cubic CaMg in Pm-3m; r2SCAN (remark: doubtful); volume per atom: 31 A^3/atom
Zr2IrCo in R-3m; OFR2; density of states N(E) averaged over approximately EF ± 0.4 eV: 0.605 states/eV per atom; highest spin magnetic moment among all atomic sites: 1.368 μB
tetragonal NbTaGe in I4/mmm; SCAN+rVV10 (remark: doubtful: it includes the strain energy of another functional's geometry); enthalpy of formation: -0.4 eV atom⁻¹
tetragonal Pb6CdSe7 in I4/mmm; r2SCAN+rVV10 (remark: doubtful: it includes the strain energy of another functional's geometry); enthalpy of formation: -0.7 eV atom⁻¹
hexagonal Y8Pd in P-62m; r2SCAN; volume per atom: 31 A^3/atom
triclinic Li2BeSiTe4 in P1, biaxially strained by +1.5% in the (001) plane; mTASK; calculated band-gap energy: 1.6 eV
trigonal K2MgCoH6 in P-3m1, 5 GPa; GAM; density of states N(E) averaged over approximately EF ± 0.2 eV: 0.312 states/eV per atom
tetragonal Ba2CuNi3P8 in P-4m2; HSE06; density of states N(E) averaged over approximately EF ± 0.4 eV: 0.203 states/eV per atom